Computed values

According to r²SCAN + T-matrix and Boltzmann transport, a sodium-on-carbon substitution in 3C-silicon carbide (charge +2, 1 unpaired electron, Na relaxed off the site, no free-carrier scattering, 1e20 defects/cm³) (remark: this method missed its lab check on dopants that give free carriers; the defect's scattering is probably a little low; leaves out scattering by the defect's spin or reorientation; rough, as an atom is too loosely held to be harmonic) has a mean phonon-defect scattering rate from the force-constant change alone (2 THz) of 3.6 ns⁻¹, a mean phonon-defect scattering rate from the force-constant change alone (3 THz) of 10 ns⁻¹, a mean phonon-defect scattering rate from the force-constant change alone (4 THz) of 220 ns⁻¹, a mean phonon-defect scattering rate from the force-constant change alone (6 THz) of 110 ns⁻¹, a mean phonon-defect scattering rate from the force-constant change alone (8 THz) of 150 ns⁻¹ and a mean phonon-defect scattering rate from the force-constant change alone (12 THz) of 140 ns⁻¹.